formula, case, theory, remark, quadrupole coupling C_Q of ⁶⁷Zn [MHz], field-gradient asymmetry η
a-InGaZnO4 at a low density of 5.24 g/cm³, "Zn atom (neighbours O at 1.89, 1.95, 1.97 and 2.03 Å; nearest metal Ga at 2.88 Å; 3.46 Å from the defect) at an O vacancy (charge +2; the missing O was bonded to 2 Ga and 1 Zn; nearest metals Ga at 2.2 Å, Zn at 2.3 Å, Ga at 2.6 Å, Zn at 3.0 Å and Ga at 3.3 Å)", HSE06 on r2SCAN geometries, such values missed their lab check; a learned potential made the glass; the structure isn't a minimum in HSE06; includes a lasting rearrangement of the glass, 20.9, 0.80